Compound  Space group  Case  Theory  Remark  Result  expt.
low-density a-InGaZnO4 model with ρ = 4.75 g·cm⁻³  -  metal atom (of those within 4 Å) whose 1s level changes most at interstitial H (charge +1)  LAK ΔSCF on r²SCAN geometries  not checked against measurements; a learned potential made the glass; without the cell's charged background, about 0.2 eV higher per unit of positive charge; some sites aren't minima in HSE06; some sites include a lasting rearrangement of the glass  core-level Zn 2p binding-energy shift (relative to its element's mean in the defect-free film, mean over 12 sites where that is Zn) 0.38 eV; core-level Zn 2p binding-energy shift (relative to its element's mean in the defect-free film, lowest of 12 sites where that is Zn) -0.20 eV; core-level Zn 2p binding-energy shift (relative to its element's mean in the defect-free film, highest of 12 sites where that is Zn) 0.90 eV; core-level Zn 2p binding-energy shift (relative to its element's mean in the defect-free film, mean over the 5 sites where it's bonded to 3 O) 0.61 eV  -
beta-N4Si3  -  Ag substitutional on Si, charge 0, spin 3/2, about Cs symmetry, nucleus: Si with 4 N at 1.71 to 1.74 Å, 4.13 Å from the atom with the most spin, mean of 2 alike  r²SCAN on HSE06 geometries  the isotropic part lacks core polarization  isotropic ²⁹Si hyperfine coupling a 5.26 MHz; axial ²⁹Si hyperfine coupling b (A∥ = a + 2b) -0.47 MHz  -
Cu  Fm-3m, No. 225  decohesion at a (111) layer of tin atoms substituting for copper, 6.03 Sn per nm² or 1 per 3 primitive cells of the plane, neutral cell, cut between atomic planes 2.06 Å apart  RPBE on rescaled r²SCAN geometries  not checked against measurements  change in the rigid work of separation per Sn atom (from the pure crystal's) -0.99 eV; peak traction (in rigid separation, estimated at r2SCAN's peak opening) 11.3 GPa; relative change in the peak traction (from the pure crystal's, estimated at r2SCAN's peak opening) -34.8 %  -
the gas-phase dissociative electron attachment e⁻ + YCl2(OtBu) → YCl(OtBu) + Cl⁻  -  -  r²SCAN-D4//ωB97X-D3(BJ)  not checked against measurements  thermochemical threshold energy at 0 K 1.71 eV  -
cation–anion codoped Pca2₁ ZrO2 (Sc on 3.12% of cation sites, Cl on 1.56% of anion sites)  -  stress-free, one quasi-random Zr31ScO63Cl cell, lowest unconstrained path found for polarization reversal in 32 formula units  r2SCAN  not checked against measurements; the saddle is unconfirmed  switching barrier 39.4 meV per formula unit  -
Co(20-23)  P63/mmc, No. 194  unreconstructed, terrace ending in a close pair of planes, vicinal to (10-11), lowest-energy edge termination in PBEsol, whose least coordinated atom is Co with 7 neighbours  RPBE on rescaled PBEsol geometries  not checked against measurements  work function 4.41 eV  Co (hcp, P63/mmc): work function 5 eV
amorphous SiO2 with 4.1 OH per nm²  -  band of the antisymmetric Mo-Cl stretch of Cl bonded to Mo (mixed with the skeletal bend at Mo bonded to four Cl and two O; skeletal bend at Si bonded to four O; 2 modes per cell) at the reacting site before the step O-H* + O-MoCl4* → (O)2MoCl3* + HCl (earlier: MoCl5 binds at O-H and loses Cl as HCl), 1.5 nm² cell  r²SCAN+rVV10  one small patch, and a learned potential made the glass; less sure, as it couples to atoms that were held  share of the named motion in the band 49 %  -
amorphous Ga-Zn oxide (Ga:Zn = 1:5)  -  Zn atom (bonded to 4 O; 3.80 Å from the defect) at an O vacancy with one H 2.1 Å away (charge -1; as H on metal; the missing O was bonded to 1 Ga and 2 Zn; the metals nearest to the vacant site are Ga at 1.4 Å, Zn at 1.7 Å, Zn at 1.7 Å, Zn at 2.9 Å and Ga at 3.2 Å)  r2SCAN  such values missed their lab check; a learned potential made the glass; metals trap two of the electrons, and in HSE06 such forms are almost never as stable as charge +1  quadrupole coupling C_Q of ⁶⁷Zn 19.7 MHz; field-gradient asymmetry η 0.66  -
ferroelectric o-phase (Pca21) Hf0.5Zr0.5O2 (001) layer between two grounded W (110) contacts  -  8 cation planes thick, ordered alloy, bcc W strained to fit the film, abrupt single-domain model, polarization counted from cubic fluorite, with 1/2 F added for each outermost cation at its top interface  LDA on r²SCAN+rVV10 geometries  not checked against measurements  difference between the polarities in the two interfaces' mean electron barrier (polarized up minus down) 0.16 eV  -
(110)-oriented silicon in which every top surface atom carries one H atom  -  etch step (*Si)(*SiH)2SiH + H(g) → Si-H-Si, with the radical bridging the two atoms whose bond has parted (H• breaking the Si-Si chain bond), 1.25 nm² cell  rev-vdW-DF2//r²SCAN+rVV10  not checked against measurements  reaction energy (from the separated reactants to the product) -0.58 eV  -
bixbyite O3Y2  -  defect pair of a F substitutional on O and H in an interstitial position, charge -1, spin 1/2, about C1 symmetry, nucleus: F with 4 Y at 2.35 to 2.46 Å and 1 H at 2.48 Å, part of the defect, 2.35 Å from the atom with the most spin  HSE06  -  net spin on the atom (in its Voronoi cell) 0.004 electrons; net p spin on the atom (in its PAW sphere) 0.001 electrons  -
water-phase oxidation of Si-Si in the silicon model cluster SiHF2-SiH3 by peroxyacetic acid with HF  -  3 further explicit waters, etchant at 1 mol/L, its parts already together, multistep oxidation  ωB97M-V/C-PCM//B3LYP-D4  this method missed its lab check  Gibbs energy barrier at 25 °C (largest rise from the reactants or any minimum reached first) 64.8 kJ/mol; log10 of the Eyring rate per bond in s⁻¹ (25 °C, 1 mol/L of preassociated etchant) 1.4  -
Si0.5Ge0.5(100)-(2×1) with one H per dimer atom plus 3.3 additional O per nm²  -  recoil ejection of SiO from the surface, kick along the outward normal to the group SiO as a whole with ligands that it shared with its neighbours, which has 3 Si-Ge and 1 O-Si bonds to the surface and whose Si lies 3.54 Å below the highest atom, 1.22 nm² cell at 0 K  r2SCAN  -  mean length of its Si-Ge bonds to the surface (before the kick) 2.37 Å; length of its O-Si bond to the surface (before the kick) 1.62 Å; Si-O bond length within the group (before the kick) 1.64 Å; total Bader charge of the group (before the kick) -0.43 e  -
2H-Se2W  -  defect pair of a P substitutional on Se and a W vacancy defect, 2H polytype, at the measured lattice, charge -1, Cs symmetry, atom: the defect's P, with 1 Se and 2 W as neighbours  r2SCAN  the ground state's spin is unsure  on-site force constant (stiffest axis, with all other atoms held) 15.8 eV/Å²; on-site force constant (middle axis, with all other atoms held) 10.8 eV/Å²; on-site force constant (softest axis, with all other atoms held) 3.69 eV/Å²  -
clean (110) surface of niobium  -  surface Nb atom (bonded to 10 Nb, and to Mo and 2 Cl of the adsorbate; level with the adsorbate-free surface's top heavy atom; one of 4 alike) beside the adsorbed product of the step MoCl5 → MoCl4* + Cl*, coverage 0.81 per nm²  PBEsol ΔSCF on r²SCAN+rVV10 geometries  its lab check passed, but had no case like this; the product may have lower forms  core-level Nb 3d5/2 binding energy (from the Fermi level, calibrated to one measured line) 202.75 eV; core-level Nb 3d5/2 binding-energy shift (relative to the substrate's own line) 0.48 eV  -
clean GaN(10-10) surface  -  ordered monolayer of the amine C12H27N (R-NH2 → RNH2*, R = dodecyl)  r²SCAN+rVV10 on rev-vdW-DF2 geometries  not checked against measurements; a small difference, which magnifies errors; at one density or more, protons moved, so the layer isn't quite the equation's product  reaction energy per added molecule (on going from 2.43 to 3.04 per nm², negative if favourable) -4.1 eV; reaction energy per added molecule (on going from 3.04 to 4.06 per nm², negative if favourable) -2.4 eV  -
amorphous In-Ga oxide (In:Ga = 3:1)  -  O atom (bonded to 4 In; 2.97 Å from the defect) at interstitial H (charge +1; as a hydroxyl; nearest metals Ga at 2.2 Å, In at 2.6 Å, In at 2.6 Å, In at 2.7 Å and In at 2.7 Å)  r2SCAN  not checked against measurements; a learned potential made the glass; without the cell's charged background, about 0.2 eV higher per unit of positive charge; with the core hole its sign may differ  initial-state O 1s binding-energy shift (relative to its element's mean in the defect-free film) 0.45 eV; initial-state O 1s binding-energy shift (relative to the same atom without the defect) 0.24 eV  -
O DB with two Al back bonds near the amorphous Al2O3/monolayer WSe2 interface  -  1.3 Å into the amorphous Al2O3 from interface 1, total charge 0, reaction: O-H + H′2 → O-H′ + HH′  r²SCAN+rVV10 + transition-state theory with a kT/h prefactor  one path at one site in one model; not checked against measurements  log10 of the zero-point-corrected forward rate per second (at 125 °C) 4.3; log10 of the zero-point-corrected forward rate per second (at 400 °C) 8.1; log10 of the zero-point-corrected reverse rate per second (at 125 °C) 4.3; log10 of the zero-point-corrected reverse rate per second (at 400 °C) 8.1  -
reaction Hf(NH2)Cp2Cl2* → HfCp2Cl2* + NH2* on Hf/N-terminated HfN(100)  -  -  RPBE//rev-vdW-DF2  this method puts whole depositions too far uphill; an adsorbate's ring lies on the surface, and has nearly left its metal  reaction energy (each species adsorbed separately) -0.19 eV  -
gaseous IrCp(CO)(NCMe)  -  name: (acetonitrile)(carbonyl)(cyclopentadienyl)iridium  PBE0-D3(BJ)//ωB97X-D3(BJ)  not checked against measurements  vertical ionization energy 7.40 eV; adiabatic ionization energy (the cation is rearranged) 6.20 eV; anion vertical detachment energy 2.18 eV  -
vitreous Nb2O5  -  one Kr atom, at one cell's lowest site, centred 2.6 Å from the nearest atom of the undisturbed glass, closest contact Kr to O 2.81 Å  r²SCAN+rVV10  not checked against measurements; a learned potential made the glass  solution energy (from the free gas, negative if bound) 0.50 eV; zero-point correction to the solution energy 0.02 eV  -
gaseous BCl2(iPr-amd)  -  name: dichloro(N,N'-diisopropylacetamidinato)borane  G0W0@ωB97X-D3(BJ)//ωB97X-D3(BJ)  -  binding energy of occupied level 13 (counted from the highest, with levels of like energy grouped) 14.8 eV; binding energy of occupied level 14 (counted from the highest, with levels of like energy grouped) 15.4 eV; binding energy of occupied level 15 (counted from the highest, with levels of like energy grouped) 15.7 eV; binding energy of occupied level 16 (counted from the highest, with levels of like energy grouped) 16.2 eV; binding energy of occupied level 17 (counted from the highest, with levels of like energy grouped) 17.3 eV; binding energy of occupied level 18 (counted from the highest, with levels of like energy grouped) 18.8 eV  -
AsGa  -  defect pair of a Sn substitutional on Ga and a Ga vacancy defect, charge 0, spin 1, about Cs symmetry, nucleus: As with 4 Ga at 2.45 to 2.47 Å, 7.87 Å from the atom with the most spin, mean of 2 alike  HSE06  probably depends on the cell's size; the isotropic part lacks core polarization; in a test radical the isotropic part was over 25% off the all-electron value  isotropic ⁷⁵As hyperfine coupling a 4.98 MHz; axial ⁷⁵As hyperfine coupling b (A∥ = a + 2b) 8.34 MHz  -
N transport along the Σ9 (114)[1-10] symmetric tilt GB in bcc Mo  -  -  r2SCAN  this method missed its lab check  activation energy including any defect formation (along [1-10]) 1.31 eV; activation energy including any defect formation (along [22-1]) 2.92 eV; activation energy in the easiest direction minus the bulk's 0.52 eV; activation energy in the easiest direction minus the bulk's, plus the segregation energy -1.73 eV  -